At the transition-state theory on rev-vdW-DF2//r2SCAN+rVV10 level, the reaction Ru(tmm)(CO)3 → C7H5O3Ru* + H* (by C-H scission, with the H going to the surface's N; Ru(tmm)(CO)3 = tricarbonyl(trimethylenemethane)ruthenium) on bare TiN(100) (1.16 nm² cell, gas at 10 Pa) (remark: this method missed its lab check on sticking probabilities; with estimated vibrations) shows a log10 of the rate constant of the reaction from the adsorbed state in s⁻¹ (250 °C) of -2.4. At the RPBE on r2SCAN geometries level, a substitutional Pt impurity at the Ti site in TiC (Fm-3m) (remark: not checked against measurements) shows a solution energy (against bulk Pt and bulk Ti) of 4.45 eV.